First-principles data

ScMgNiIr (F-43m, No. 216)
functional: DFT-r2SCAN
enthalpy of formation: -0.58 eV/atom

ThWO4(TeO3) (P21/c)
functional: DFT-r2SCAN
enthalpy of formation: -2.53 eV/atom

ZrTiSb (Pnma, No. 62)
functional: DFT-r2SCAN
enthalpy of formation: -0.73 eV/atom

Sr3CaFe4O12 (P4/mmm, No. 123)
functional: r²SCAN+U
enthalpy of formation: -2.22 eV/atom